DFT results

Compound	Symmetry	Case	Theory	Workfunction [eV]
Ba2Sr6Ca(100) surface	C2/m	18.7 Å film	r2SCAN+SOC	2.46
GaAlAsSb(010) surface	Cm	8.0 Å film	LDA	4.80
Ti2Si(11-20) surface	P63/mmc	8.8 Å film	r²SCAN	4.31
V5Pt4Ni	P4/mmm	(101) surface, 5.3 Å film	HSE06	4.49
MgScNi(110) surface	P4/mmm	9.0 Å film	PBEsol	3.66
Y5SnS4	I4/m	(100) surface, 13.3 Å film	HSE06	2.70
BaPdGe(001) surface	P213	13.5 Å film	HISS	2.98
Ni2CuAl2(11-20) surface	R3m	9.3 Å film	HSE03	4.36